Calculated properties

Sc3CuAl3Si2 (space group P-62m)
functional: DFT (r2SCAN)
mean energy of a set of vacancies: 1.30 eV

BiZr (space group #225)
functional: r2SCAN+rVV10
mean energy of a set of vacancies: -1.16 eV

CrB-type strontium monogermanide
functional: DFT (r2SCAN)
mean energy of a set of vacancies: 1.20 eV

Ni4Co3Zr2 (space group #69)
functional: DFT (r2SCAN)
mean energy of a set of vacancies: 1.77 eV

FeZn2 (space group Cmcm)
functional: DFT (r2SCAN)
mean energy of a set of vacancies: 0.79 eV

In5Y (space group #65)
functional: DFT (r2SCAN)
mean energy of a set of vacancies: 0.12 eV

FeCo4Ni7 (space group P-1)
functional: DFT (r2SCAN)
mean energy of a set of vacancies: 1.66 eV

AuSb (space group #51)
functional: r2SCAN+rVV10
mean energy of a set of vacancies: 0.18 eV